{"compound": "CdGeS2", "space_group": "I4/mcm", "method": "LDA", "DOS at the Fermi level [states/eV per atom]": 0.348}